## ZrTe₃ (zirconium tritelluride) in P2₁/m, P atom occupying a Te lattice site (P_Te) (site 3 of 3), 1 out of 24
HSE06+D3(BJ) results
density of states within about 0.4 eV of the Fermi energy: 0.233 states/eV per atom

## Sr3Zn8Ga3 in P-1
HSE06 results
density of states within about 0.4 eV of the Fermi energy: 0.343 states/eV per atom

## ordered ScSe₀.₂₅S₀.₇₅ in Cmmm
HSE12s results
density of states within about 0.4 eV of the Fermi energy: 0.380 states/eV per atom

## Cu6BiO8 in Fm-3m, neutral Cu vacancy, 30-atom cell
r2SCAN results
density of states within about 0.4 eV of the Fermi energy: 0.520 states/eV per atom

## La2RhAu3Zn4 in P-4m2, neutral La-on-Au antisite (4-fold site), 30-atom cell
HSE06 results
density of states within about 0.4 eV of the Fermi energy: 0.500 states/eV per atom

## Pd5SnP in P4/mmm, Ge substituting for Sn, 1 in 4
OFR2 results
density of states within about 0.4 eV of the Fermi energy: 0.412 states/eV per atom

## HfTiWGe₆ in P2, neutral Hf-site vacancy (V_Hf), 36-atom host supercell
r2SCAN results
density of states within about 0.4 eV of the Fermi energy: 0.344 states/eV per atom

## Ru₂Pt₅AgAl₇ in Cm
r2SCAN results
remark: doubtful: the cells may differ in a second way, such as a distortion that only some of them made, so their differences needn't come from the stated change
density of states within about 0.4 eV of the Fermi energy: 0.575 states/eV per atom

## La₂Rh₃Ge in R3̄m, neutral Rh on the Ge site (Rh_Ge), 24-atom host supercell
r2SCAN+D3(BJ) results
density of states within about 0.4 eV of the Fermi energy: 0.481 states/eV per atom

## V₂W in Fd3̄m, Fe atom occupying a W lattice site (Fe_W), with 25% iron
HISS results
density of states within about 0.4 eV of the Fermi energy: 0.382 states/eV per atom
degree of spin polarisation around EF: 39.85 %
total spin moment ms of the cell: 3.996 μ_B
largest atomic spin magnetic moment: 3.640 μ_B

## W3Mo5 in P4mm
optPBE-vdW results
density of states within about 0.4 eV of the Fermi energy: 0.628 states/eV per atom

## Ca6RhPt in Amm2, neutral Ca interstitial, 24-atom cell
TM results
density of states within about 0.4 eV of the Fermi energy: 0.650 states/eV per atom

## Sr₈BiSb₅ in I4̄, neutral Bi on the Sb site (Bi_Sb) (site 1 of 2), 28-atom host supercell
optB88-vdW results
density of states within about 0.4 eV of the Fermi energy: 0.755 states/eV per atom

## Zr₄AuN₃ in P6₃/mmc, C atom occupying a N lattice site (C_N) (site 2 of 2), 1 out of 18
r2SCAN+SOC results
density of states within about 0.4 eV of the Fermi energy: 0.381 states/eV per atom

## Zr₂Fe₂In in P4/mbm, Na atom occupying a Zr lattice site (Na_Zr), 1 out of 12
PBEsol results
density of states within about 0.4 eV of the Fermi energy: 0.950 states/eV per atom
degree of spin polarisation around EF: -21.30 %
total spin moment ms of the cell: 16.16 μ_B
largest atomic spin magnetic moment: 1.799 μ_B

## La₂Zn₃Ge in Pmm2
HSE06 results
density of states within about 0.4 eV of the Fermi energy: 0.633 states/eV per atom